DFT results

At the GGA-PBEsol level, AlIn (P4/mmm, tetragonal) shows a V/N of 21 A^3/atom.